Simulation summary

Li2HgTe2 (space group Fdd2) was studied in r²SCAN+rVV10, where its net magnetization equals 0.0 μB per atom.
Within r2SCAN, orthorhombic Ba3Ca5Mg2NiPt (space group Imm2, orthorhombic) (remark: the magnetic order is undecided) is found to have a net magnetization of 0.0 μB per atom.
TaB2 (space group R-3m) was studied in PBEsol, where its net magnetization equals 0.0 μB per atom.
Within HSE06, CsNb3O8 (space group P21/m) is found to have a net magnetization of 0.0 μB per atom.
Within r2SCAN, tetragonal ScMnNi2 (space group P4/mmm, tetragonal) is found to have a net magnetization of 1.1 μB per atom.
orthorhombic CuAlGe2Si4As4 (space group C222, orthorhombic) was studied in HSE06, where its net magnetization equals 0.0 μB per atom.
Within r²SCAN+rVV10, rhombohedral MoTeSe (space group R3m, rhombohedral) is found to have a net magnetization of 0.0 μB per atom.
cubic VMnRuSi (space group F-43m, cubic) was studied in r2SCAN, where its net magnetization equals 0.0 μB per atom.